Calculated properties

* O interstitial at the asymmetric Σ23 (5 -14 3)/(-5 -13 6) grain boundary in bcc Mo (40.5° misorientation), number 73 of 86 candidate sites, most stable first, ranked by a machine-learned force field, solute areal density 0.66 nm⁻²: PBEsol + Landauer transport (remark: the same calculation in r2SCAN missed its lab check on pure metals' clean boundaries; it moved off that site as it relaxed) specific resistance added to the clean boundary's 0.073 fΩ m², specific resistance 0.965 fΩ m², mean electron reflection probability (incident from the (5 -14 3) grain) 55.0 %, mean electron reflection probability (incident from the (-5 -13 6) grain) 54.5 %, Landauer conductance per area 0.5679 ×10¹⁵ S/m²